P2Ru3STi3 (P-6) by r2SCAN+rVV10 -> total magnetic moment per atom 0.00 μB/atom
silicon phosphide (SiP) (P6_3/mmc) by r2SCAN+rVV10 -> total magnetic moment per atom 0.00 μB/atom
Al3Cu5Zn3 (P3m1) by DFT (r2SCAN) -> total magnetic moment per atom 0.00 μB/atom
O6Tm3Y (Pm) by hybrid DFT (HSE06) (remark: 4f moments left out) -> total magnetic moment per atom 0.00 μB/atom
HgS2W (R3m) by r2SCAN+rVV10 -> total magnetic moment per atom 0.00 μB/atom
Al7P7Si2 (R3m) by DFT (r2SCAN) -> total magnetic moment per atom 0.00 μB/atom
Al4Co2O9 (C2/m) by DFT (r2SCAN) -> total magnetic moment per atom 0.00 μB/atom
AgZn3 (P-4m2) by DFT (r2SCAN) -> total magnetic moment per atom 0.00 μB/atom